{"compound": "VOF", "space_group": "Pmn21", "method": "r2SCAN+U", "average net Bader charge per V atom [e]": 2.00, "average net Bader charge per O atom [e]": -1.21, "average net Bader charge per F atom [e]": -0.79}
{"compound": "AgMnHf2", "space_group": "P4/mmm, No. 123", "method": "r²SCAN", "average net Bader charge per Hf atom [e]": 1.18, "average net Bader charge per Mn atom [e]": -1.32, "average net Bader charge per Ag atom [e]": -1.05}
{"compound": "Sr2Pt4Zn3Ga", "space_group": "P-4m2", "method": "r²SCAN", "average net Bader charge per Sr atom [e]": 1.44, "average net Bader charge per Pt atom [e]": -1.12, "average net Bader charge per Zn atom [e]": 0.36, "average net Bader charge per Ga atom [e]": 0.51}
{"compound": "NiCoFeTi", "space_group": "Pmmm, No. 47", "method": "r²SCAN", "average net Bader charge per Ti atom [e]": 1.37, "average net Bader charge per Fe atom [e]": -0.10, "average net Bader charge per Co atom [e]": -0.53, "average net Bader charge per Ni atom [e]": -0.74}
{"compound": "SnN2I2", "space_group": "C2/m, No. 12", "method": "r2SCAN+rVV10", "average net Bader charge per Sn atom [e]": 0.97, "average net Bader charge per N atom [e]": -0.01, "average net Bader charge per I atom [e]": -0.47}
{"compound": "Al2K2O3F2", "space_group": "C2/m, No. 12", "method": "r²SCAN", "average net Bader charge per K atom [e]": 0.88, "average net Bader charge per Al atom [e]": 2.57, "average net Bader charge per O atom [e]": -1.70, "average net Bader charge per F atom [e]": -0.90}
{"compound": "Mg(OH)F (magnesium hydroxide fluoride)", "space_group": "Pnma, No. 62", "method": "r²SCAN", "average net Bader charge per Mg atom [e]": 1.78, "average net Bader charge per O atom [e]": -1.46, "average net Bader charge per H atom [e]": 0.59, "average net Bader charge per F atom [e]": -0.91}
{"compound": "AlCr5V4", "space_group": "P4/mmm, No. 123", "method": "r²SCAN", "average net Bader charge per V atom [e]": 0.45, "average net Bader charge per Cr atom [e]": -0.42, "average net Bader charge per Al atom [e]": 0.32}
{"compound": "NiFrI3", "space_group": "P63/mmc, No. 194", "method": "r2SCAN+U+rVV10", "average net Bader charge per Fr atom [e]": 0.84, "average net Bader charge per Ni atom [e]": 0.82, "average net Bader charge per I atom [e]": -0.55}
{"compound": "Al4Rh2Li3", "space_group": "P-3m1, No. 164", "method": "r²SCAN", "average net Bader charge per Li atom [e]": 0.83, "average net Bader charge per Rh atom [e]": -3.65, "average net Bader charge per Al atom [e]": 1.20}
{"compound": "Zn2Pd8Se", "space_group": "P4/mmm, No. 123", "method": "r²SCAN", "average net Bader charge per Pd atom [e]": -0.13, "average net Bader charge per Zn atom [e]": 0.58, "average net Bader charge per Se atom [e]": -0.13}
{"compound": "SnRh5P", "space_group": "P4/mmm, No. 123", "method": "r²SCAN", "average net Bader charge per Rh atom [e]": -0.18, "average net Bader charge per Sn atom [e]": 0.92, "average net Bader charge per P atom [e]": 0.00}
{"compound": "Zn4Au2Y", "space_group": "P42/mnm, No. 136", "method": "r²SCAN", "average net Bader charge per Y atom [e]": 1.80, "average net Bader charge per Au atom [e]": -1.34, "average net Bader charge per Zn atom [e]": 0.22}
{"compound": "Au3RhLa2Ge4", "space_group": "P-4m2, No. 115", "method": "r²SCAN", "average net Bader charge per La atom [e]": 1.64, "average net Bader charge per Rh atom [e]": -0.66, "average net Bader charge per Au atom [e]": -0.97, "average net Bader charge per Ge atom [e]": 0.07}
{"compound": "InPd2Ti2", "space_group": "P4/mbm, No. 127", "method": "r²SCAN", "average net Bader charge per Ti atom [e]": 1.45, "average net Bader charge per Pd atom [e]": -1.39, "average net Bader charge per In atom [e]": -0.13}
{"compound": "PdAu2Ge4", "space_group": "P2/m", "method": "r²SCAN", "average net Bader charge per Pd atom [e]": -0.52, "average net Bader charge per Au atom [e]": -0.50, "average net Bader charge per Ge atom [e]": 0.38}
{"compound": "CaMg2Rh", "space_group": "Pnma", "method": "r²SCAN", "average net Bader charge per Ca atom [e]": 1.29, "average net Bader charge per Mg atom [e]": 1.24, "average net Bader charge per Rh atom [e]": -3.77}
{"compound": "Ga4Cu5Ca2", "space_group": "Fmmm, No. 69", "method": "r²SCAN", "average net Bader charge per Ca atom [e]": 1.40, "average net Bader charge per Cu atom [e]": -0.40, "average net Bader charge per Ga atom [e]": -0.20}
{"compound": "α-lanthanum carbide", "method": "r²SCAN", "average net Bader charge per La atom [e]": 1.85, "average net Bader charge per C atom [e]": -0.92}
{"compound": "Al3Zr5P", "space_group": "P63/mcm, No. 193", "method": "r²SCAN", "average net Bader charge per Zr atom [e]": 1.11, "average net Bader charge per Al atom [e]": -1.29, "average net Bader charge per P atom [e]": -1.66}
{"compound": "Pt5Cr", "space_group": "P-62m, No. 189", "method": "r²SCAN", "average net Bader charge per Cr atom [e]": 1.19, "average net Bader charge per Pt atom [e]": -0.24}
{"compound": "Mo3InTe3", "space_group": "P63/m, No. 176", "method": "r2SCAN+rVV10", "average net Bader charge per In atom [e]": 0.59, "average net Bader charge per Mo atom [e]": 0.46, "average net Bader charge per Te atom [e]": -0.66}
{"compound": "OsTb6I10", "space_group": "P-1, No. 2", "method": "r2SCAN+rVV10", "average net Bader charge per Tb atom [e]": 1.62, "average net Bader charge per Os atom [e]": -2.82, "average net Bader charge per I atom [e]": -0.69}
{"compound": "Sr2Zn2SnSi", "space_group": "P-6m2", "method": "r²SCAN", "average net Bader charge per Sr atom [e]": 1.40, "average net Bader charge per Zn atom [e]": -0.23, "average net Bader charge per Sn atom [e]": -1.08, "average net Bader charge per Si atom [e]": -1.27}
{"compound": "Al4Ga4Mg", "space_group": "I4/mmm, No. 139", "method": "r²SCAN", "average net Bader charge per Mg atom [e]": 1.56, "average net Bader charge per Ga atom [e]": -0.59, "average net Bader charge per Al atom [e]": 0.20}
{"compound": "Sr4Rh9Ga5", "space_group": "R-3m", "method": "r²SCAN", "average net Bader charge per Sr atom [e]": 1.33, "average net Bader charge per Rh atom [e]": -0.77, "average net Bader charge per Ga atom [e]": 0.33}
{"compound": "BaCu", "space_group": "R-3m", "method": "r2SCAN+rVV10", "average net Bader charge per Ba atom [e]": 0.74, "average net Bader charge per Cu atom [e]": -0.74}
{"compound": "Zn3Au4AgLa2", "space_group": "P-4m2, No. 115", "method": "r²SCAN", "average net Bader charge per La atom [e]": 1.68, "average net Bader charge per Ag atom [e]": -0.17, "average net Bader charge per Au atom [e]": -0.97, "average net Bader charge per Zn atom [e]": 0.23}
{"compound": "SnHgK2Se4", "space_group": "I-42m, No. 121", "method": "r2SCAN+rVV10", "average net Bader charge per K atom [e]": 0.81, "average net Bader charge per Hg atom [e]": 0.41, "average net Bader charge per Sn atom [e]": 1.27, "average net Bader charge per Se atom [e]": -0.82}
{"compound": "CoHo2BaO5", "space_group": "Pnma, No. 62", "method": "r2SCAN+U", "average net Bader charge per Ba atom [e]": 1.54, "average net Bader charge per Ho atom [e]": 2.14, "average net Bader charge per Co atom [e]": 1.26, "average net Bader charge per O atom [e]": -1.42}
{"compound": "AuGe2S2", "space_group": "C2/m, No. 12", "method": "r2SCAN+rVV10", "average net Bader charge per Au atom [e]": -0.37, "average net Bader charge per Ge atom [e]": 0.91, "average net Bader charge per S atom [e]": -0.73}
{"compound": "InFe2Y6", "space_group": "Immm, No. 71", "method": "r²SCAN", "average net Bader charge per Y atom [e]": 1.07, "average net Bader charge per Fe atom [e]": -2.00, "average net Bader charge per In atom [e]": -2.40}